Calculated properties

According to HSE06 + SOC, holes in HgAsP in #160 has a Seebeck coefficient at 900 K and a carrier concentration of 1e+18 cm⁻³ of 28 μV/K, a Seebeck coefficient at 900 K and a carrier concentration of 1e+19 cm⁻³ of 408 μV/K, a Seebeck coefficient at 900 K and a carrier concentration of 1e+20 cm⁻³ of 248 μV/K and a Seebeck coefficient at 900 K and a carrier concentration of 1e+21 cm⁻³ of 100 μV/K. According to r2SCAN + SOC, holes in Ba2CaGa2As4 in #12 (remark: The undoped crystal's own electrons and holes change the coefficient by 10 μV/K or more up to 10¹⁸ per cm³ at 300 K, up to 10²⁰ at 600 K and up to 10²⁰ at 900 K, and the second set's often at heavier doping and lower temperature too. Those values, of which some even have their sign reversed, hang on the gap, and on giving electrons and holes the same relaxation time. r2SCAN usually makes a gap too narrow. HSE06 gives these bands a gap of 0.52 eV) has a Seebeck coefficient at 900 K and a carrier concentration of 1e+18 cm⁻³ of -84 μV/K, a Seebeck coefficient at 900 K and a carrier concentration of 1e+19 cm⁻³ of -60 μV/K, a Seebeck coefficient at 900 K and a carrier concentration of 1e+20 cm⁻³ of 144 μV/K and a Seebeck coefficient at 900 K and a carrier concentration of 1e+21 cm⁻³ of 123 μV/K. According to r2SCAN + SOC, electrons in CaAl2O4 in P21/c has a Seebeck coefficient at 900 K and a carrier concentration of 1e+18 cm⁻³ of -530 μV/K, a Seebeck coefficient at 900 K and a carrier concentration of 1e+19 cm⁻³ of -334 μV/K and a Seebeck coefficient at 900 K and a carrier concentration of 1e+20 cm⁻³ of -154 μV/K. At the r2SCAN + SOC level, electrons in TlP5 in Pmc21 shows a Seebeck coefficient at 900 K and a carrier concentration of 1e+18 cm⁻³ of -685 μV/K, a Seebeck coefficient at 900 K and a carrier concentration of 1e+19 cm⁻³ of -493 μV/K, a Seebeck coefficient at 900 K and a carrier concentration of 1e+20 cm⁻³ of -298 μV/K and a Seebeck coefficient at 900 K and a carrier concentration of 1e+21 cm⁻³ of -114 μV/K.